First-principles data

1. MgGaS2Cl [R3m]: hybrid DFT (HSE06) calculated direct band gap 2.94 eV
2. Ruddlesden–Popper Ba3Zr2O7: hybrid DFT (HSE06) calculated direct band gap 4.86 eV
3. NaHf2N3 [P63/mmc]: hybrid DFT (HSE06) calculated direct band gap 3.59 eV
4. Rb5YBi4Te2Se8 [R-3m]: hybrid DFT (HSE06) calculated direct band gap 0.67 eV